Relaxed structures from a DFT study of Ir on In's site in InP (F-43m)

They can include metastable forms and reference structures, such as a clean host or a free molecule. Learned potentials proposed many of the starting structures, and made any amorphous part.

A periodic cell (In127IrP128, net moment 2 μB), relaxed in r2SCAN:
256
Lattice="-11.8135 11.8135 11.8135 11.8135 -11.8135 11.8135 11.8135 11.8135 -11.8135" pbc="T T T"
P 10.446 13.074 -10.446
In 11.819 8.956 -8.905
In 8.858 11.811 -8.858
P 7.38 7.389 -7.38
P 13.28 7.435 -7.419
P 10.328 10.347 -7.369
P 7.381 13.291 -7.381
In 5.906 5.906 -5.906
In 11.814 5.939 -5.931
In 8.855 8.861 -5.899
In 5.902 11.812 -5.902
In 8.859 14.763 -5.905
P 7.383 4.43 -4.43
P 13.285 4.449 -4.447
P 4.421 7.368 -4.422
P 10.336 7.387 -4.426
P 7.375 10.334 -4.421
P 4.425 13.294 -4.426
P 10.333 13.29 -4.42
In 8.859 5.905 -2.953
In 14.766 5.908 -2.954
In 2.947 5.882 -2.947
In 5.898 8.851 -2.948
In 11.813 8.863 -2.947
In 2.949 11.813 -2.95
In 8.852 11.815 -2.947
In 5.898 14.777 -2.949
In 2.942 17.753 -2.942
P 4.394 4.378 -1.467
P 10.339 4.43 -1.478
P 16.239 4.426 -1.477
P 1.472 7.364 -1.472
P 7.366 7.364 -1.472
P 13.291 7.383 -1.474
P 4.422 10.331 -1.474
P 10.329 10.334 -1.472
P 1.474 13.295 -1.475
P 7.372 13.295 -1.473
P 4.419 16.262 -1.476
P 1.467 19.247 -1.468
Ir -0.001 0 0
In 5.918 0 0
In 11.813 0 0
In 17.707 0 0
In 2.908 2.858 -0.006
In 20.718 2.858 0.006
In 8.866 2.951 0
In 14.76 2.951 0
In -0.001 5.873 0
In 5.882 5.875 -0.001
In 11.813 5.907 0
In 17.744 5.875 0.001
In 2.947 8.848 0
In 8.847 8.851 -0.001
In -0.001 11.813 0
In 5.897 11.813 0
In 2.947 14.779 0.001
In 8.847 14.776 0.002
In -0.001 17.754 0
P 1.366 -1.26 1.367
P 7.392 -1.476 1.48
P 13.285 -1.479 1.485
P 19.182 -1.467 1.485
P 4.444 1.467 1.485
P 10.341 1.479 1.485
P 16.234 1.476 1.48
P 1.467 4.38 1.468
P 7.387 4.426 1.477
P 13.287 4.43 1.479
P 19.232 4.378 1.468
P -1.473 7.364 1.473
P 4.419 7.365 1.476
P 10.334 7.383 1.474
P 16.26 7.364 1.473
P 1.474 10.332 1.475
P 7.373 10.332 1.474
P -1.475 13.295 1.475
P 4.422 13.296 1.474
P 10.329 13.293 1.472
P 1.472 16.263 1.473
P -1.469 19.247 1.468
In -0.007 2.858 2.909
In -2.948 5.882 2.947
In 2.942 5.874 2.943
In -0.001 8.848 2.947
In 5.898 8.85 2.949
In 11.813 8.863 2.948
In 8.852 11.812 2.947
In 0 14.779 2.947
In 5.898 14.776 2.949
In 2.947 17.745 2.947
In -2.943 17.753 2.943
In 11.814 -2.963 2.967
In 17.712 -2.952 2.958
In 5.908 -2.949 2.954
In 2.954 0.002 2.955
In 8.866 -0.001 2.961
In 14.76 0.001 2.961
In 17.718 2.949 2.954
In 5.914 2.952 2.958
In 11.812 2.963 2.966
In 8.86 5.908 2.954
In 14.767 5.905 2.953
In -2.95 11.813 2.95
In 2.949 11.814 2.95
P 7.383 -4.43 4.43
P 13.285 -4.449 4.447
P 4.432 -1.477 4.432
P 10.339 -1.482 4.441
P 16.234 -1.479 4.439
P 1.484 1.467 4.445
P 7.391 1.479 4.439
P 13.287 1.481 4.441
P -1.468 4.378 4.395
P 4.432 4.424 4.433
P 10.34 4.449 4.447
P 16.243 4.43 4.43
P -4.423 7.368 4.422
P 1.475 7.365 4.42
P 7.383 7.384 4.43
P 13.29 7.387 4.427
P -1.474 10.331 4.423
P 4.425 10.333 4.426
P 10.333 10.337 4.421
P -4.426 13.294 4.426
P 1.473 13.296 4.423
P 7.375 13.293 4.422
P -1.476 16.262 4.42
P 4.421 16.259 4.422
In 5.905 -5.906 5.906
In 8.864 -2.963 5.915
In 14.761 -2.962 5.915
In 2.953 -2.949 5.909
In -0.001 0 5.919
In 5.91 0.002 5.911
In 11.813 0 5.916
In 2.957 2.952 5.915
In 8.864 2.962 5.915
In 14.762 2.963 5.915
In -5.907 5.906 5.906
In -0.002 5.875 5.883
In 5.907 5.908 5.908
In 11.812 5.939 5.931
In -2.949 8.851 5.898
In 2.949 8.85 5.899
In 8.859 8.864 5.905
In -5.903 11.812 5.903
In -0.001 11.813 5.898
In 5.902 11.815 5.903
In -2.95 14.777 5.899
In 2.948 14.776 5.898
In 8.855 14.766 5.899
P 4.43 -4.43 7.384
P 10.337 -4.449 7.394
P 1.48 -1.476 7.393
P 7.387 -1.481 7.388
P 13.287 -1.482 7.391
P 4.438 1.479 7.392
P 10.339 1.482 7.391
P -4.431 4.43 7.384
P 1.476 4.426 7.387
P 7.391 4.445 7.392
P 13.289 4.449 7.394
P -7.381 7.389 7.381
P -1.473 7.364 7.367
P 4.429 7.384 7.383
P 10.345 7.435 7.419
P -4.422 10.334 7.375
P 1.473 10.332 7.373
P 7.381 10.336 7.381
P -7.382 13.291 7.381
P -1.474 13.295 7.373
P 4.421 13.293 7.375
P 10.328 13.28 7.369
P 7.38 16.238 7.381
In -0.002 8.851 8.847
In 0.001 14.776 8.847
In 8.87 -5.94 8.871
In 5.914 -2.963 8.864
In 11.813 -2.966 8.867
In 2.96 -0.001 8.867
In 8.863 0 8.864
In 0 2.951 8.866
In 5.915 2.962 8.865
In 11.813 2.965 8.867
In -2.953 5.905 8.86
In 2.954 5.908 8.861
In 8.866 5.932 8.867
In -5.9 8.861 8.856
In 5.904 8.864 8.86
In 11.806 8.956 8.905
In -8.859 11.811 8.859
In -2.947 11.815 8.853
In 2.946 11.812 8.853
In 8.858 11.815 8.859
In -5.906 14.763 8.86
In 5.899 14.766 8.856
P 10.345 -7.434 10.346
P 7.393 -4.449 10.338
P 4.44 -1.481 10.34
P 10.338 -1.482 10.339
P 1.484 1.479 10.342
P 7.39 1.482 10.34
P -1.479 4.43 10.34
P 4.446 4.449 10.341
P 10.34 4.449 10.341
P -4.427 7.387 10.337
P 1.473 7.383 10.335
P 7.418 7.435 10.346
P -7.369 10.347 10.329
P -1.472 10.334 10.329
P 4.42 10.337 10.334
P -4.421 13.29 10.334
P 1.471 13.293 10.329
P 7.368 13.28 10.329
P 10.446 10.552 10.447
P -10.447 13.074 10.447
In 2.966 -2.963 11.815
In 8.866 -2.966 11.814
In -0.001 0 11.814
In 5.916 0 11.814
In 2.966 2.963 11.812
In 8.866 2.966 11.813
In -5.932 5.939 11.815
In -0.001 5.907 11.814
In 5.93 5.939 11.812
In -2.948 8.863 11.814
In 2.947 8.863 11.814
In -8.906 8.956 11.82
In 8.904 8.955 11.807
P 1.484 -1.479 13.285
P 7.39 -1.482 13.288
P 4.44 1.481 13.287
P -4.448 4.449 13.286
P 1.478 4.43 13.288
P 7.393 4.449 13.289
P -7.42 7.436 13.281
P -1.475 7.383 13.292
P 4.426 7.387 13.291
In 5.915 -2.962 14.762
In 2.96 0.001 14.76
In -0.001 2.951 14.761
In 5.915 2.963 14.763
In -2.955 5.908 14.766
In 2.952 5.905 14.768
P 4.438 -1.479 16.235
P 1.48 1.476 16.234
P -1.477 4.426 16.24
P 4.43 4.43 16.244
In 2.957 -2.952 17.713
In -0.001 0 17.708
In 2.953 2.949 17.719
In 0.001 5.875 17.745
P 1.484 -1.466 19.183
P 1.467 4.378 19.233
In 0.006 2.858 20.719

A periodic cell (In127IrP128, charge -1, net moment 3 μB), relaxed in r2SCAN:
256
Lattice="-11.8135 11.8135 11.8135 11.8135 -11.8135 11.8135 11.8135 11.8135 -11.8135" pbc="T T T"
In 11.839 8.915 -8.915
In 8.915 11.84 -8.915
P 7.385 7.385 -7.385
P 13.284 7.404 -7.404
P 10.34 10.34 -7.399
P 7.404 13.284 -7.404
In 5.909 5.909 -5.909
In 11.817 5.922 -5.921
In 8.869 8.869 -5.921
In 5.921 11.817 -5.922
P 7.38 4.429 -4.429
P 13.288 4.437 -4.436
P 4.429 7.381 -4.429
P 10.336 7.386 -4.434
P 7.386 10.336 -4.434
P 4.436 13.289 -4.437
In 5.897 2.953 -2.953
In 11.814 2.957 -2.957
In 2.953 5.898 -2.953
In 8.859 5.909 -2.957
In 14.77 5.905 -2.954
In 5.908 8.86 -2.957
In 11.815 8.861 -2.957
In 2.957 11.815 -2.957
In 8.861 11.815 -2.957
In 5.905 14.77 -2.954
In 17.734 2.944 -2.944
In 2.944 17.734 -2.944
P 7.378 1.476 -1.476
P 13.29 1.478 -1.478
P 19.212 1.473 -1.473
P 4.409 4.41 -1.471
P 10.335 4.431 -1.477
P 16.247 4.427 -1.477
P 1.475 7.379 -1.476
P 7.376 7.377 -1.475
P 13.29 7.383 -1.477
P 4.43 10.336 -1.477
P 10.335 10.336 -1.477
P 1.478 13.29 -1.478
P 7.383 13.291 -1.477
P 4.427 16.247 -1.477
P 1.473 19.212 -1.473
P 1.34 1.34 -1.34
Ir 0 0 0
In 5.89 0 0
In 11.813 0 0
In 17.736 0 0
In 2.898 2.899 -0.026
In 8.855 2.952 -0.002
In 14.77 2.952 0.002
In 0 5.891 0
In 5.891 5.892 -0.004
In 11.813 5.907 0
In 2.952 8.856 -0.001
In 8.856 8.857 -0.001
In 0 11.814 0
In 5.906 11.814 0
In 2.952 14.771 0.002
In 0 17.736 0
P 1.34 -1.34 1.34
P -1.34 1.34 1.34
P 7.378 -1.476 1.476
P 13.29 -1.478 1.478
P 19.212 -1.473 1.473
P 4.414 1.473 1.473
P 10.336 1.478 1.478
P 16.247 1.476 1.476
P 1.473 4.415 1.473
P 7.379 4.428 1.477
P 13.29 4.43 1.478
P -1.476 7.379 1.476
P 4.427 7.38 1.477
P 10.335 7.383 1.478
P 1.478 10.337 1.478
P 7.383 10.336 1.478
P -1.479 13.291 1.478
P 4.43 13.291 1.478
P 1.475 16.248 1.476
P -1.474 19.212 1.473
In 17.734 -2.944 2.944
In 2.898 -0.026 2.899
In -0.026 2.899 2.899
In 5.892 2.945 2.944
In 2.944 5.893 2.944
In -2.945 17.734 2.944
In 5.897 -2.953 2.953
In 11.814 -2.957 2.957
In 8.855 -0.002 2.952
In 14.77 0.002 2.952
In 11.811 2.957 2.957
In 17.729 2.953 2.953
In -2.953 5.897 2.953
In 8.856 5.905 2.954
In 14.767 5.908 2.957
In -0.002 8.856 2.952
In 5.905 8.857 2.954
In 11.811 8.861 2.958
In -2.958 11.815 2.957
In 2.957 11.812 2.957
In 8.861 11.812 2.958
In 0.001 14.771 2.952
In 5.908 14.767 2.957
In 2.952 17.729 2.953
P 7.38 -4.429 4.429
P 13.288 -4.436 4.437
P 4.409 -1.471 4.41
P 10.335 -1.477 4.431
P 16.247 -1.477 4.427
P 1.473 1.473 4.415
P 7.379 1.478 4.428
P 13.29 1.477 4.431
P -1.471 4.409 4.409
P 4.428 4.429 4.428
P 10.337 4.437 4.437
P 16.246 4.429 4.429
P -4.429 7.381 4.429
P 1.477 7.38 4.427
P 7.384 7.385 4.433
P 13.29 7.386 4.434
P -1.478 10.336 4.431
P 4.436 10.338 4.437
P 10.337 10.338 4.435
P -4.437 13.289 4.437
P 1.477 13.291 4.431
P 7.386 13.291 4.434
P -1.478 16.248 4.428
P 4.428 16.246 4.429
In 5.908 -5.909 5.909
In 11.817 -5.921 5.922
In 2.952 -2.953 5.898
In 8.859 -2.957 5.909
In 14.77 -2.954 5.905
In 0 0 5.891
In 5.891 -0.004 5.892
In 11.813 0 5.907
In 2.944 2.945 5.893
In -2.953 2.953 5.897
In 8.856 2.954 5.905
In 14.767 2.957 5.908
In -5.909 5.909 5.909
In -0.004 5.892 5.892
In 5.904 5.905 5.905
In 11.809 5.921 5.922
In -2.957 8.859 5.908
In 2.953 8.857 5.905
In 8.86 8.861 5.916
In -5.922 11.817 5.921
In -0.001 11.813 5.907
In 5.921 11.81 5.922
In -2.954 14.77 5.905
In 2.956 14.767 5.909
P 7.385 -7.385 7.385
P 13.284 -7.404 7.404
P 4.428 -4.429 7.381
P 10.336 -4.434 7.386
P 1.475 -1.476 7.379
P 7.376 -1.475 7.377
P 13.29 -1.477 7.383
P -1.476 1.476 7.379
P 4.427 1.478 7.38
P 10.335 1.478 7.383
P -4.429 4.429 7.381
P 1.477 4.428 7.38
P 7.384 4.433 7.385
P 13.29 4.434 7.386
P -7.386 7.385 7.385
P -1.476 7.377 7.377
P 4.432 7.385 7.385
P 10.342 7.404 7.404
P -4.435 10.336 7.386
P 1.477 10.336 7.383
P 7.404 10.342 7.404
P -7.405 13.285 7.404
P -1.478 13.291 7.383
P 4.433 13.291 7.386
In 11.839 -8.915 8.915
In 8.869 -5.921 8.869
In 5.908 -2.957 8.86
In 11.815 -2.957 8.862
In 2.952 -0.001 8.856
In 8.856 -0.001 8.857
In -0.002 2.952 8.856
In 5.904 2.954 8.857
In 11.811 2.957 8.861
In -2.957 5.908 8.86
In 2.953 5.905 8.857
In 8.86 5.916 8.861
In -5.921 8.869 8.869
In -0.002 8.856 8.856
In 5.915 8.861 8.861
In 11.787 8.915 8.915
In -8.915 11.84 8.915
In -2.958 11.815 8.861
In 2.957 11.812 8.862
In 8.915 11.787 8.915
P 10.34 -7.399 10.34
P 7.385 -4.434 10.336
P 4.43 -1.477 10.336
P 10.335 -1.477 10.336
P 1.477 1.478 10.337
P 7.382 1.478 10.336
P -1.478 4.431 10.336
P 4.436 4.437 10.338
P 10.337 4.434 10.338
P -4.435 7.386 10.336
P 1.477 7.383 10.336
P 7.404 7.404 10.343
P -7.399 10.34 10.34
P -1.478 10.335 10.335
P 4.434 10.338 10.338
P 10.473 10.473 10.474
In 8.915 -8.915 11.84
In 5.921 -5.922 11.817
In 2.956 -2.957 11.815
In 8.861 -2.957 11.815
In -0.001 0 11.814
In 5.906 0 11.814
In -2.958 2.957 11.815
In 2.956 2.957 11.812
In 8.861 2.957 11.812
In -5.922 5.921 11.817
In -0.001 5.907 11.814
In 5.921 5.922 11.81
In -8.915 8.915 11.84
In -2.958 8.861 11.815
In 2.957 8.861 11.812
In 8.915 8.915 11.787
P 7.404 -7.404 13.284
P 4.436 -4.437 13.289
P 1.477 -1.478 13.291
P 7.382 -1.477 13.291
P -1.479 1.478 13.291
P 4.43 1.478 13.291
P -4.437 4.437 13.289
P 1.477 4.431 13.291
P 7.386 4.434 13.291
P -7.405 7.404 13.285
P -1.478 7.383 13.291
P 4.433 7.386 13.291
In 5.904 -2.954 14.77
In 2.951 0.002 14.771
In 0.001 2.952 14.771
In 5.908 2.957 14.767
In -2.954 5.905 14.771
In 2.956 5.909 14.767
P 4.427 -1.477 16.247
P 1.475 1.476 16.248
P -1.478 4.428 16.248
P 4.428 4.429 16.246
In 2.944 -2.945 17.734
In 0 0 17.736
In -2.945 2.944 17.735
In 2.952 2.953 17.729
P 1.473 -1.473 19.212
P -1.474 1.473 19.212
